DFT results

rev-vdW-DF2 run on CH2ICH adsorbed on W(110) (remark: some starts fell apart, so it may be short-lived) finished: shortest bond from adsorbate C to surface W = 2.24 Å, shortest bond from adsorbate H to surface W = 1.91 Å, shortest bond from adsorbate I to surface W = 2.79 Å, longest C-H bond length within the adsorbate = 1.20 Å, C-C bond length within the adsorbate = 1.51 Å, C-I bond length within the adsorbate = 2.24 Å